Within GFN1-xTB (tight binding), monoclinic W2Pt2S3Se5 (Pm) (remark: doubtful: it relaxed to a cell whose proportions differ from the given one's by over 8%) is found to have an electronic DOS in a window of about ±0.4 eV centered on the Fermi energy of 0.301 states/eV per atom.
SrCa2Ni9 (R-3m) was studied in r²SCAN, where its electron spin polarization in an energy window around E_F equals -47.51 % and its maximum atom-resolved spin moment equals 0.428 μB.
Within LDA, trigonal NaAlTe2 (sodium aluminum telluride) (P-3m1) is found to have an elastic modulus C13 of 19.48 GPa, an elastic modulus C33 of 62.91 GPa, an elastic modulus C44 of 18.94 GPa, an isotropic Poisson ratio (VRH) of 0.264, a longitudinal acoustic velocity (polycrystalline average) of 3.812 km/s and an aggregate shear-wave velocity V_S of 2.160 km/s.
Within HISS, rhombohedral CaTiH4 (calcium titanium hydride) (R-3m) is found to have an electronic DOS in a window of about ±0.2 eV centered on the Fermi energy of 0.154 states/eV per atom, a VRH shear modulus G of 61.82 GPa, an isotropic Young's modulus in the Voigt–Reuss–Hill (VRH) scheme of 150.3 GPa, an elastic modulus C11 of 160.5 GPa, an elastic modulus C12 of 51.32 GPa and an elastic modulus C13 of 42.70 GPa.
Within r2SCAN+D3(BJ), monoclinic W2ReS4Se2 (Cm) is found to have a computed E_g of 0.00 eV.
Within r²SCAN, cubic Rh4Ni3PtGe4 (rhodium nickel platinum germanide) (P-43m) is found to have an electronic DOS in a window of about ±0.4 eV centered on the Fermi energy of 0.439 states/eV per atom.
Within GGA-PBEsol, tetragonal Fe2SnSi (iron tin silicide) (P4/mmm) is found to have a formation energy per atom of -0.14 eV atom⁻¹.
trigonal Cd2PbS3 (cadmium lead sulfide) (P-3m1) was studied in SCAN, where its computed smallest valence-to-conduction band gap at the same k-point equals 1.657 eV.